Calculated properties

TASK gives CaBe2N2 (I4/mcm) a computed smallest direct gap of 3.736 eV. DD-RSH-CAM gives Ti substituting for Sc in ScVO4 (C2/c) (1 in 4) a computed energy gap between occupied and unoccupied states of 3.807 eV, a net magnetic moment of the simulation cell (spin only) of 1 μB and a maximum local spin moment of 1.011 μB. r2SCAN+D3(BJ) gives Bi₅SbTe₂S₇ (Cm, monoclinic) an E_form of -0.41 eV/atom. DFT (PBEsol) predicts that a neutral Pb vacancy (site 3 of 3) in Pb5Sn2S7 (P-1) (28-atom cell) has a mean radial displacement of the defect's first coordination shell (positive outward) of 0.088 Å and a largest displacement magnitude among host-lattice atoms of 0.173 Å.